crystal & system & method & remark & areal density of Ti(film)–Al(electrode) contacts [per nm²] & shortest distance from a film titanium atom to an electrode aluminum atom [Å] & ⟨d⟩ of Ti(film)–Al(electrode) contacts [Å] \\
\hline
t-PbTiO$_3$(001) (space group P4mm) between Co-terminated CoAl(001) electrodes in short circuit & 16 cation planes thick, ending in TiO2 below and PbO above, CsCl-type CoAl strained to fit the film, abrupt single-domain model, polarized away from the top interface, at the interface that the polarization points toward & r²SCAN+rVV10 & not checked against measurements & 6.6 & 3.06 & 3.06 \\